Computed values

tantalum beryllium carbide Ta₄Be₂C₅ (space group P3̄m1) / DFT (r2SCAN) / shear modulus: 229 GPa / Young's modulus of elasticity: 550 GPa
Y₂ZnGaGeAsO₂ (space group R3m) / r2SCAN+rVV10 / shear modulus: 53 GPa / Young's modulus of elasticity: 134 GPa
NaCl-type TmS / DFT (r2SCAN) / shear modulus: 52 GPa / Young's modulus of elasticity: 134 GPa
Sc3SiSe2 (space group P-3m1) / DFT (r2SCAN) / shear modulus: 52 GPa / Young's modulus of elasticity: 128 GPa
thorium ruthenium antimonide ThRu₄Sb₁₂ (space group Im3̄) / DFT (r2SCAN) / shear modulus: 67 GPa / Young's modulus of elasticity: 166 GPa
Pd₂AuZn intermetallic (space group P4/mmm) / DFT (r2SCAN) / shear modulus: 46 GPa / Young's modulus of elasticity: 126 GPa
VRu (space group Pmma) / DFT (r2SCAN) / shear modulus: 103 GPa / Young's modulus of elasticity: 272 GPa
Ba2CdAsP (space group Cmc21) / r2SCAN+rVV10 / shear modulus: 25 GPa / Young's modulus of elasticity: 62 GPa
PdBe₃Al₂ intermetallic (space group P6₃/mmc) / DFT-PBEsol / shear modulus: 101 GPa / Young's modulus of elasticity: 243 GPa